## Sc3As2S (Immm)
r²SCAN+rVV10 results
shear modulus: 68 GPa
Young's modulus: 166 GPa

## Dy3YSe6 (R-3)
r²SCAN results
shear modulus: 21 GPa
Young's modulus: 56 GPa

## Ga3AsS3 (Cc)
r²SCAN+rVV10 results
shear modulus: 30 GPa
Young's modulus: 73 GPa

## W2Te3Se (P3m1)
r²SCAN+rVV10 results
shear modulus: 34 GPa
Young's modulus: 81 GPa

## Ac3AsS2 (I4/mmm)
r²SCAN results
shear modulus: 39 GPa
Young's modulus: 99 GPa

## Ga5CuS8 (P-4)
r²SCAN results
shear modulus: 32 GPa
Young's modulus: 80 GPa

## GaRu2As (P2_1)
r²SCAN+rVV10 results
shear modulus: 87 GPa
Young's modulus: 227 GPa

## Al2NaKSi2Te2Se6 (P1)
r²SCAN+rVV10 results
shear modulus: 11 GPa
Young's modulus: 28 GPa